[PET-MAD-S 1.6 (machine-learned potential)] C3 Ge1 Si2 (Cm), -0.8% biaxial strain in the (100) plane: energy difference ΔE with respect to the unstrained lattice = 2.318 meV/atom, average in-plane stress (tensile positive) = -4.409 GPa
[DFT-r2SCAN] K2LiCuPbO4 (Cm): mean bond length between the Cu site and its 4 nearest neighbours = 2.039 Å
[DD-r²SCANH] SrZrTeO6 (P312), at 6 GPa: calculated direct gap Eg,dir = 6.108 eV, median optical excitation energy = 12.84 eV
[DFT-r2SCAN] Fe3 Mn3 Ni4 Pd2 (P2/m): magnetic moment = 1.97 μ_B/atom
[SevenNet-0 (machine-learned potential)] Li4 O1 Pb2 S5 (Cm): E_f = -0.75 eV per atom
[DFT-PBEsol] Ge1 Mg2 O6 Si1 (P1), -1.5% uniaxial strain along [001] (remark: doubtful: it relaxed to a cell whose proportions differ from the given one's by over 8%): calculated band gap = 0.60 eV
[vdW-DF-cx] Fe2InSi (P4/mmm), spins alternating (100) planes (remark: doubtful: it includes the strain energy of another functional's geometry): energy relative to the ferromagnetically initialized state = 12.38 meV per Fe atom
[BLYP] N3 Nb1 Sr3 (Cmcm) (remark: doubtful: it includes the strain energy of another functional's geometry): E_f = -1.27 eV per atom
[LDA+U] I4 Mg1 V1 (C2/m), spins up-up-down: magnetic moment = 0.17 μ_B/atom
[AK13] Fe1 Hf2 Pt1 Sb2 (I-42d), +1.2% biaxial strain in the (001) plane (remark: doubtful): mh* (harmonic average over directions) = 0.399 m_0
[DFT-PBEsol] TiAgF6 (Fm-3m): average DOS within approximately ±0.2 eV of the Fermi level = 0.655 states/eV per atom
[SCAN+rVV10] Ga2 S3 Se1 Tl2 (R3m) (remark: doubtful: it includes the strain energy of another functional's geometry): E_f = -0.42 eV per atom